1. TaHfSe4 (P2/m), +2.25% shear strain between [010] and [001]: PBE+D3(BJ) calculated band gap 0.0 eV
2. NbTeSe, 2D form: r2SCAN lowest optical phonon at the zone centre (negative if imaginary) -139.1 cm⁻¹
3. Co4HfNbSi4 (Cmmm), +1.6% biaxial strain in the (010) plane: PBE longest distance from Hf to its first shell of neighbours 3.045 Å, strain normal to the (010) plane -1.221 %
4. NiCu3 (R-3m), -1% biaxial strain in the (0001) plane: CHGNet 0.3.0 (machine-learned potential) energy relative to the unstrained cell 1.934 meV/atom, mean in-plane stress, positive in tension -2.696 GPa
5. Ru2Br3I3 (Amm2), +1.6% biaxial strain in the (100) plane: PBE+D3(BJ) density of states within about 0.2 eV of the Fermi level 0.773 states/eV per atom, energy relative to the unstrained cell 1.054 meV/atom, mean in-plane stress, positive in tension 0.481 GPa
6. LiTaO3 (C2/c): r2SCAN calculated smallest direct gap 4.683 eV [expt.: LiTaO3 (R3c): smallest direct gap 4.9 eV (298 K)]
7. SnSi2CGe2 (I-4m2): RPBE formation energy 0.5 eV/atom
8. YGa3N4 (Cmmm): PBE density 6.605 g/cm³, mean distance to the nearest neighbour 2.149 Å, lattice constant a 6.337 Å, lattice constant b 8.723 Å, lattice constant c 3.221 Å, mean distance from the Ga site to its 6 nearest neighbours 2.205 Å
9. KSbCuO3 (Imm2): PBEsol formation energy -0.9 eV/atom
10. HfGeO4 (P21/m): HSE06@PBE calculated smallest direct gap 5.208 eV
11. TiPt2S3Se3 (P3m1): rev-vdW-DF2 volume 20 Å³/atom
12. HfWZr2Si4 (Pm): LDA volume 16 Å³/atom
13. W4Mo3 (Fmm2), -1% uniaxial strain along [010]: EAM (force field) energy relative to the unstrained cell 1.820 meV/atom, uniaxial stress, positive in tension -3.681 GPa
14. perovskite BaSnO3: GW (G0W0@PBEsol) calculated band gap 1.4 eV [expt.: band gap 3.1 eV (perovskite)]
15. Sc2AlN3 (R3), on the lattice of In2AlN3: LDA hole mass (harmonic mean over directions) 2.868 m_e
16. MnZn3 (Pm-3m): LAK (remark: not the ground state) density of states within about 0.2 eV of the Fermi level 0.446 states/eV per atom, mean Fermi velocity 7.489 10⁵ m/s, spin polarisation near the Fermi level -42.91 %, largest spin moment on one atom 3.816 μB [expt.: MnZn3 (α): ordered moment 2.5 μB (for Mn, neutron diffraction)]